{"formula": "SrAgIBr₅", "sg": "P1", "xc": "r²SCAN", "remark": "doubtful: it includes the strain energy of another functional's geometry", "energy of mixing from SrAgBr6 and SrAgI6 in the P-1 structure [meV/atom]": 21.16}